Simulation summary

a Ga dangling bond (backed by three N) near the interface of SiO2 on the polar faces of GaN (0.7 Å into the GaN from interface 1, the Ga face, (0001), of GaN against SiO2, total charge 0, reaction: Ga• + H2S → Ga-SH + H) was studied in RPBE (remark: one path at one site in one model; a route with other bond changes is lower; the released atom ends up bonded, not free; more than one step, with one saddle converged; not checked against measurements), where its energy of the transition state relative to the neutral dangling bond alone and H2S in the gas equals 2.50 eV.
a Si dangling bond (backed by three C) near the interface of nitrided SiO2 on the polar faces of 4H-SiC (0.7 Å into the 4H-SiC from interface 1, the Si face, (0001), of 4H-SiC against nitrided SiO2, total charge 0, reaction: Si• + H2S → Si-SH + H) was studied in r2SCAN (remark: one path at one site in one model; the bonds that change differ from those named; a doubtful saddle; no saddle lies above both ends; not checked against measurements), where its energy of the transition state relative to the neutral dangling bond alone and H2S in the gas equals 0.82 eV.